Calculated properties

gas-phase reaction CoCp(CO)(SMe2) → CoCp(CO) + Me2S; ωB97M(2)//PBE0-D3(BJ) (remark: this method missed its lab check; far from the other functionals; a ground state's spin is unsure); bond strength as the dissociation enthalpy at T = 298 K 227.6 kJ mol⁻¹
gas-phase reaction Li(guan) → Li + guan, guan: N,N'-diisopropyl-2-dimethylamidoguanidinato; PBE0-D3(BJ) (remark: not checked against measurements); bond strength as the dissociation enthalpy at T = 298 K 344.7 kJ mol⁻¹; reaction entropy at 298 K and 1 bar 133 J/(mol K)
gas-phase reaction V(NMe2)4 → V(NMe2)3 + NMe2; PBE0-D3(BJ) (remark: not checked against measurements); bond strength as the dissociation enthalpy at T = 298 K 281.9 kJ mol⁻¹; reaction entropy at 298 K and 1 bar 216 J/(mol K)
gas-phase reaction Ru(iPr-amd)2(CO)2 → Ru(iPr-amd)(CO)2 + iPr-amd, iPr-amd: N,N'-diisopropylacetamidinato; ωB97M-V//PBE0-D3(BJ) (remark: not checked against measurements); bond strength as the dissociation enthalpy at T = 298 K 319.8 kJ mol⁻¹; ΔG_rxn at 298 K and 1 bar 242 kJ mol⁻¹; ΔG_rxn at 500 K and 1 bar 188 kJ mol⁻¹; ΔG_rxn at 700 K and 1 bar 135 kJ mol⁻¹
the gas-phase reaction Co(triaz)3 → Co(triaz)2 + triaz, triaz: 1,3-diisopropyltriazenido; PBE0-D3(BJ) (remark: not checked against measurements; the functionals disagree widely; a ground state's spin is unsure); bond strength as the dissociation enthalpy at T = 298 K 170.1 kJ mol⁻¹; reaction entropy at 298 K and 1 bar 318 J/(mol K)
gas-phase reaction TiMe4 → TiMe3 + Me; ωB97M-V//PBE0-D3(BJ); bond strength as the dissociation enthalpy at T = 298 K 255.4 kJ mol⁻¹; ΔG_rxn at 298 K and 1 bar 207 kJ mol⁻¹; ΔG_rxn at 500 K and 1 bar 173 kJ mol⁻¹; ΔG_rxn at 700 K and 1 bar 139 kJ mol⁻¹
gas-phase reaction TiCl4(py) → TiCl4 + pyridine, py: pyridine; ωB97M(2)//PBE0-D3(BJ) (remark: not checked against measurements); bond strength as the dissociation enthalpy at T = 298 K 65.9 kJ mol⁻¹
gas-phase reaction PCl2I → PCl2 + I; r2SCAN-D4//PBE0-D3(BJ); bond strength as the dissociation enthalpy at T = 298 K 183.2 kJ mol⁻¹
the gas-phase reaction Zr(NMe2)3(OAc) → Zr(NMe2)3 + OAc; ωB97M-V//PBE0-D3(BJ) (remark: not checked against measurements; the functionals disagree widely); bond strength as the dissociation enthalpy at T = 298 K 556.6 kJ mol⁻¹; ΔG_rxn at 298 K and 1 bar 502 kJ mol⁻¹; ΔG_rxn at 500 K and 1 bar 462 kJ mol⁻¹; ΔG_rxn at 700 K and 1 bar 423 kJ mol⁻¹
gas-phase reaction AlMe2(SiCl3) → AlMe2 + SiCl3; ωB97M(2)//PBE0-D3(BJ) (remark: not checked against measurements); bond strength as the dissociation enthalpy at T = 298 K 311.9 kJ mol⁻¹
gas-phase reaction Zr(iPr)Cl3 → ZrCl3 + iPr; ωB97M-V//PBE0-D3(BJ) (remark: not checked against measurements); bond strength as the dissociation enthalpy at T = 298 K 258.4 kJ mol⁻¹; ΔG_rxn at 298 K and 1 bar 206 kJ mol⁻¹; ΔG_rxn at 500 K and 1 bar 170 kJ mol⁻¹; ΔG_rxn at 700 K and 1 bar 134 kJ mol⁻¹
the gas-phase reaction GaH2(NEtMe) → GaH2 + NEtMe; PBE0-D3(BJ) (remark: not checked against measurements); bond strength as the dissociation enthalpy at T = 298 K 320.9 kJ mol⁻¹; reaction entropy at 298 K and 1 bar 175 J/(mol K)